{"compound": "Mg4As2Te", "space_group": "P-6m2", "method": "DFT (PBEsol)", "mass per unit volume [g cm⁻³]": 3.027, "average nearest-neighbor distance [angstrom]": 2.584, "cell parameter a [angstrom]": 4.622, "unit cell dimension c [angstrom]": 11.11, "⟨dNN⟩ (Te site, 5-fold coordination) [angstrom]": 2.778}
{"compound": "NiPtSi2", "space_group": "Pmn21", "system": "lattice fixed to that of PtPdSi2", "method": "LDA (VWN)", "mean density of states in a window of roughly ±0.2 eV centred on EF [states/eV per atom]": 0.327}
{"compound": "Ni2Co3Si10", "space_group": "C2/m", "method": "PET-OMat-S (machine-learned potential)", "remark": "without LO-TO splitting", "maximum zone-center phonon frequency (no LO-TO splitting) [cm^-1]": 388}
{"compound": "LiMg", "space_group": "Pm-3m", "system": "lattice fixed to that of MgAu", "method": "DFT-LDA", "remark": "without LO-TO splitting", "maximum zone-center phonon frequency (no LO-TO splitting) [cm^-1]": 382}
{"compound": "ordered Sn0.2Ge0.4Si0.4", "space_group": "Cm", "system": "(001) plane strained biaxially by +1.5%, remaining dimensions unchanged", "method": "GFN1-xTB (tight binding)", "elastic strain energy [meV per atom]": 5.545, "average in-plane stress (tensile positive) [GPa]": 2.314}
{"compound": "ZnLi", "space_group": "R-3m", "method": "DFT-LDA", "mass per unit volume [g cm⁻³]": 4.445, "average nearest-neighbor distance [angstrom]": 2.649, "cell parameter a [angstrom]": 2.649, "unit cell dimension c [angstrom]": 13.34, "closest interatomic contact involving zinc [angstrom]": 2.649}
{"compound": "WPBr", "space_group": "P-6m2", "method": "vdW-DF-cx", "remark": "doubtful: it includes the strain energy of another functional's geometry", "formation energy per atom [eV atom⁻¹]": 0.1}
{"compound": "titanium(IV) oxide-II", "system": "-1.5% strain along the [001] axis, no transverse cell relaxation", "method": "rigid-ion Morse (force field)", "elastic strain energy [meV per atom]": 3.180, "uniaxial tensile stress (negative in compression) [GPa]": -6.624}